## C3H10N10O2 (P-1)
r2SCAN+rVV10 results
hole mass (at 8° from a): 5.4 m_e
hole mass (at 8° from the normal to the ac plane): 17 m_e

## C24H38N2O4 (P-1, #2)
r2SCAN+rVV10 results
hole mass (at 8° from a): 5.2 m_e
hole mass (at 13° from c): 38 m_e

## Sr2OsO5(OH) (P1, #1)
DFT (r2SCAN) results
hole mass (at 12° from b): 6.4 m_e
hole mass (at 18° from c): 14 m_e

## Cs2LiAlCl6 (P-3m1, #164)
r2SCAN+rVV10 results
hole mass (in the ab plane): 2.5 m_e
hole mass (along c): 3.0 m_e

## NaTlIBr (R3m, #160)
r2SCAN+rVV10 results
hole mass (in the ab plane): 2.1 m_e
hole mass (along c): 0.48 m_e

## AgTiO(AsO4) (C2/c, #15)
DFT (r2SCAN) results
hole mass (at 6° from the normal to the ab plane): 3.5 m_e
hole mass (at 6° from a): 5.8 m_e
hole mass (along b): 10 m_e

## Ti2Pd2InSb (I-42d)
DFT (r2SCAN) results
hole mass (in the ab plane): 1.4 m_e
hole mass (along c): 1.5 m_e

## C9H24Ga2N2 (P2/c)
r2SCAN+rVV10 results
hole mass (along b): 7.5 m_e
hole mass (at 11° from [101]): 12 m_e
hole mass (at 19° from [10−1]): 14 m_e

## K2UI4Br2 (C2/m, #12)
r2SCAN+U results
hole mass (at 13° from the normal to the bc plane): 2.6 m_e
hole mass (along b): 5.9 m_e
hole mass (at 13° from c): 13 m_e

## Ba3TeS2 (P-3m1, #164)
r2SCAN+rVV10 results
hole mass (in the ab plane): 0.97 m_e
hole mass (along c): 3.5 m_e

## AuInTe2 (Pbcn, #60)
r2SCAN+rVV10 results
hole mass (along a): 0.41 m_e
hole mass (along c): 0.42 m_e
hole mass (along b): 1.4 m_e

## VO(PO4) (C2/m, #12)
r2SCAN+rVV10 results
hole mass (along b): 1.7 m_e
hole mass (at 4° from c): 1.8 m_e
hole mass (at 4° from the normal to the bc plane): 8.8 m_e

## ZnAl2S4 (Pm, #6)
DFT (r2SCAN) results
hole mass (along b): 0.45 m_e
hole mass (at 2° from a): 7.2 m_e
hole mass (at 2° from the normal to the ab plane): 18 m_e

## BaTi8O16 (P-1, #2)
r2SCAN+U results
hole mass (at 8° from [101]): 23 m_e
hole mass (at 8° from [10−1]): 40 m_e

## AuScS2 (R-3m, #166)
DFT (r2SCAN) results
hole mass (in the ab plane): 0.56 m_e
hole mass (along c): 0.41 m_e

## Fr4KBr5 (I4/m, #87)
r2SCAN+rVV10 results
hole mass (in the ab plane): 13 m_e
hole mass (along c): 1.8 m_e